Computed values

HfO2, (100) film, about 12 Å thick, with Se for the outermost O
functional: GGA-PBEsol
calculated band gap: 0.28 eV

ilmenite-type zinc metatitanate (R-3, #148)
functional: GGA-PBE
calculated band gap: 3.10 eV
measured: band gap 3.06 eV